Computed values

Ir_i in GaN (charge +2, spin 1/2, about Cs symmetry, nucleus: N with 1 Ir at 1.74 Å and 2 Ga at 1.90 to 2.12 Å, 1.74 Å from the atom with the most spin) was studied in hybrid DFT (HSE06) (remark: this charge is never the stable one), where its principal ¹⁴N hyperfine value (smallest in size) equals -5.49 MHz, its principal ¹⁴N hyperfine value (middle in size) equals -5.71 MHz, its principal ¹⁴N hyperfine value (largest in size) equals 44.5 MHz and its core-polarization part of the isotropic ¹⁴N hyperfine coupling equals -17.0 MHz.
Within PW6B95-D3(BJ)//ωB97X-D3(BJ), the gas-phase reaction Ru(acac)2(CO) + cyclo[NHSiH2NHSiH2] → RuH(cyclo[NSiH2NHSiH2])(acac)2(CO) (second reactant: a molecular model of a silazane ring of two Si; surface modeled: silicon nitride; acac: acetylacetonate) (remark: not checked against measurements; a structure keeps a stray imaginary mode) is found to have an activation enthalpy at 298 K (from separated reactants, singlet path) of 188.5 kJ/mol.
Within optB88-vdW on rev-vdW-DF2 geometries, an ordered monolayer of the thiol C12H23F3S (R-SH → RS* + ½ H2, R = 12,12,12-trifluorododecyl) on bare Rh(111) (remark: this kind of calculation missed its lab check) is found to have a packing density with the lowest energy per molecule (out of 3.22, 4.02 and 4.6) of 4.02 molecules/nm².
Within DFT (r2SCAN), Sr-substituted polar orthorhombic HfO2 with Sr on 6.25% of cation sites and 3.12% of the O sites vacant to compensate it ((111) film with ε_xx = ε_yy = +2% in the film plane, one Hf30Sr2O62 SQS supercell, homogeneous reversal via space group Pbcm, O atoms traversing the cation planes) (remark: not checked against measurements; the polar phase is strongly distorted) is found to have a switching barrier of 164.2 meV per formula unit, an energy of the reversed state relative to the start, with the dopants left in place of 3.5 meV per formula unit and a spontaneous polarization (half the charge switched along c) of 73.6 μC/cm².